According to r2SCAN meta-GGA, Rh2AuSn2 [P4/mbm] has a ΔE<sub>f</sub> of -0.33 eV/atom. According to r2SCAN meta-GGA, Ba4 O10 Pd1 Ti2 [Cmce, #64] has an average electron effective mass of 2.80 mₑ. According to r2SCAN meta-GGA, Au4 Nb1 Ti1 [P4/mmm, #123] has a width of the hyperbolic frequency range of 0.00 eV and a mean imaginary part of the interband dielectric function from 800 to 2500 nm of 31. At the r2SCAN meta-GGA level, Mo1 Ta6 [C2/m, #12] shows a bare plasma frequency ω<sub>pl</sub> of 6.39 eV, an rms electron group velocity at E<sub>F</sub> of 5.12 ×10⁵ m/s, a ρλ of 6.50 ×10⁻¹⁶ Ω m², a plasma frequency along the direction where it is lowest of 5.26 eV, a largest principal plasma frequency of 7.60 eV and a resistivity scaling figure of merit ρλ for the best axis of 4.51 ×10⁻¹⁶ Ω m². At the r2SCAN meta-GGA level, Ti2 Zn3 [P4/m, #83] shows a ΔE<sub>f</sub> of -0.21 eV/atom. At the r2SCAN meta-GGA level, Ca2 In3 Zn2 [Cmcm, #63] shows a Ca 3d contribution to N(E<sub>F</sub>) in states per eV per Ca atom of 0.45, a Zn 3d contribution to N(E<sub>F</sub>) in states per eV per Zn atom of 0.009, an In 5s contribution to N(E<sub>F</sub>) in states per eV per In atom of 0.029 and an In 5p contribution to N(E<sub>F</sub>) in states per eV per In atom of 0.60. According to HSE06 hybrid DFT, Ba1 Cd2 Cl9 Cs3 [P-3m1, #164] has a computed energy gap of 4.63 eV. At the r2SCAN meta-GGA level, Y3Mg2Au3Sn [Amm2] shows an unscreened Drude plasma energy of 3.19 eV, a smallest principal value of unscreened ħω_p of 2.40 eV, a lowest plasmon excitation energy of 12.52 eV, a −ε<sub>1</sub>/ε<sub>2</sub> at 633 nm of 0.20, a solar absorptivity of the opaque material of 43 % and a VLT (10 nm film) of 26 %. According to r2SCAN meta-GGA, Au2 Ba1 Ga1 Si1 [P4/nmm, #129] has a shortest Au–Si distance of 2.56 angstrom, a shortest Au–Ga distance of 2.68 angstrom and a shortest Ba–Au distance of 3.46 angstrom. According to r2SCAN meta-GGA, In2 Sc1 Zr9 [P4/mmm, #123] has an In quadrupolar coupling constant C<sub>Q</sub> (absolute value) of 35.5 MHz and a highest NQR transition frequency for In of 5.92 MHz. At the r2SCAN meta-GGA level, Mg1 Pd5 Sc6 [Immm, #71] shows a shortest Sc–Pd distance of 2.79 angstrom and a shortest Sc–Mg distance of 2.94 angstrom. According to r2SCAN meta-GGA, Er3 La1 S6 [P2<sub>1</sub>/m, #11] has an effective mass of electrons along the crystallographic b axis of 0.43 mₑ, an effective mass of electrons at an angle of 15° to [101] of 0.84 mₑ and an effective mass of electrons at an angle of 16° to [10−1] of 1.4 mₑ. At the r2SCAN meta-GGA level, Mg2 Na3 O16 P5 [P2/c, #13] shows a r2SCAN E<sub>g</sub> w/o SOC of 5.66 eV. According to HSE06 hybrid DFT, InSbI4 [C2/m] has a computed direct gap E<sub>g</sub>^dir of 1.51 eV, a computed band gap including spin-orbit coupling of 1.02 eV and a computed minimum direct band gap with spin-orbit coupling of 1.33 eV. According to HSE06 hybrid DFT, Cr1 F6 Na1 Sn1 [P-31c, #163] has a computed energy gap of 4.41 eV. According to r2SCAN+U+rVV10, I4 In1 Mn1 Tl1 [P2<sub>1</sub>/m, #11] has an indium 5s band centre (filled states only, valence band top at zero) of -2.68 eV, a per-atom electron population of the occupied In(5p) states of 0.9, a per-atom electron population of the occupied I(5p) states of 5.4 and an iodine 5p band centre (filled states only, valence band top at zero) of -1.88 eV.